HfTi₂SiO₈ (Cmm2), at 1.5 GPa by HSE06 => cell volume per atom 10.1 Å3/atom